Computed values

| compound | space group | case | method | calculated direct band gap [eV] |
|---|---|---|---|---|
| Sn2HfS6 | P-3m1 | - | GW (G₀W₀@PBE) | 2.349 |
| GeSb2SeTe3 | - | sheet, +1.5% biaxial strain in its plane | revPBE | 0.442 |